r²SCAN run on Mg₂IrAu in P4/mmm finished: elastic constant (C11) = 172 GPa, elastic constant (C12) = 111 GPa, elastic constant (C13) = 88.6 GPa, elastic constant (C33) = 199 GPa, elastic constant (C44) = 77.3 GPa, elastic constant (C66) = 94.2 GPa
r²SCAN run on ScVNi₂Sn₂ in Pmn2₁ finished: elastic constant (C11) = 216 GPa, elastic constant (C12) = 87.1 GPa, elastic constant (C13) = 74.5 GPa, elastic constant (C22) = 209 GPa, elastic constant (C23) = 74.6 GPa, elastic constant (C33) = 225 GPa
r²SCAN run on Ca₄CrN₄ in P1̄ finished: elastic constant (C45) = -15.0 GPa, elastic constant (C46) = 3.0 GPa, elastic constant (C56) = 1.7 GPa
r2SCAN+rVV10 run on Rb2Mg3SiAs4 in C222 finished: elastic constant (C44) = 10.5 GPa, elastic constant (C55) = 29.8 GPa, elastic constant (C66) = 12.2 GPa
r²SCAN run on FeRh₄Al₃ in P4/mmm finished: elastic constant (C11) = 372 GPa, elastic constant (C12) = 126 GPa, elastic constant (C13) = 150 GPa, elastic constant (C33) = 347 GPa, elastic constant (C44) = 124 GPa, elastic constant (C66) = 95.9 GPa
r2SCAN+rVV10 run on CaLaSb in I4/mmm finished: elastic constant (C11) = 84.5 GPa, elastic constant (C12) = 37.9 GPa, elastic constant (C13) = 23.9 GPa, elastic constant (C33) = 122 GPa, elastic constant (C44) = 26.2 GPa, elastic constant (C66) = 52.9 GPa
r²SCAN run on Ag₈AuZn₂ in C2/m finished: elastic constant (C44) = 43.5 GPa, elastic constant (C55) = 18.4 GPa, elastic constant (C66) = 44.5 GPa, elastic constant (C15) = -10.3 GPa, elastic constant (C25) = 0.2 GPa, elastic constant (C35) = 10.4 GPa
r²SCAN run on Ir₄Sn₃Si in Pm finished: elastic constant (C44) = 30.1 GPa, elastic constant (C55) = 88.4 GPa, elastic constant (C66) = 95.8 GPa, elastic constant (C15) = 0.5 GPa, elastic constant (C25) = -5.9 GPa, elastic constant (C35) = 5.3 GPa